Calculations on monoclinic Co2Cu5 in C2/m, no. 12 with DFT (PBEsol) yield a DOS within ~0.2 eV of E_F of 0.666 states/eV per atom, a spin polarization around the Fermi energy of -49.48 %, an isotropic shear modulus μ (Hill approximation) of 72.22 GPa, a polycrystalline Young's modulus (Hill) of 191.5 GPa, a highest spin moment of any atom of 1.551 μ_B and a VRH Poisson's ratio of 0.326.
With r2SCAN meta-GGA, we obtain for a (001)-oriented surface of tetragonal AlCr in P4/nmm, no. 129 (slab thickness = 11.6 Å) a DOS within ~0.2 eV of E_F of 0.344 states/eV per atom.
Calculations on a sheet of SnSiTe3 in P-31m (1 layer) with DFT-LDA yield a DOS within ~0.2 eV of E_F of 0.444 states/eV per atom.
Calculations on the (100) surface of CuGaAl in P4/nmm (4.1 Å film) with optB88-vdW (remark: doubtful) yield a DOS within ~0.2 eV of E_F of 0.384 states/eV per atom.
Calculations on a (010)-oriented surface of orthorhombic GeNi2SiTi2 in Pmc21, no. 26 (slab thickness = 7.0 Å) with DFT (PBEsol) yield a DOS within ~0.2 eV of E_F of 1.051 states/eV per atom.
Calculations on a (10-11)-oriented surface of rhombohedral Al4Co2Rh in R-3m, no. 166 (slab thickness = 10.4 Å) with HSE12 yield a DOS within ~0.2 eV of E_F of 0.239 states/eV per atom, a spin polarization around the Fermi energy of -1.74 % and a highest spin moment of any atom of 1.858 μ_B.
Calculations on a (10-10)-oriented surface of hexagonal Cu4LaSc in P6/mmm, no. 191 (slab thickness = 7.3 Å) with DFT (PBEsol) yield a DOS within ~0.2 eV of E_F of 0.788 states/eV per atom.
Calculations on a (101)-oriented surface of tetragonal Ga3Rh2Ru in P4/mmm, no. 123 (slab thickness = 8.5 Å) with MS1 yield a DOS within ~0.2 eV of E_F of 0.463 states/eV per atom.
Calculations on the (100) surface of HfTiN2 in C2/m (9.3 Å film) with DFT-LDA yield a DOS within ~0.2 eV of E_F of 0.399 states/eV per atom.
With DFT (PBEsol), we obtain for the (11-20) surface of TaMoN in R3m (7.4 Å film) a DOS within ~0.2 eV of E_F of 0.633 states/eV per atom.
Calculations on rhombohedral Hf6NO in R-3, no. 148 with HISS yield a DOS within ~0.2 eV of E_F of 0.271 states/eV per atom.
With BLYP, we obtain for the (100) surface of AuCuIn in I4mm (8.5 Å film) (remark: doubtful) a DOS within ~0.2 eV of E_F of 0.396 states/eV per atom.